Computed values

r2SCAN+U run on CrOF3 (P41, No. 76), for T = 300 K finished: κL,a = 1.4 W/m·K, phonon thermal conductivity along b = 1.4 W/m·K, LTC along the c-axis = 1.4 W/m·K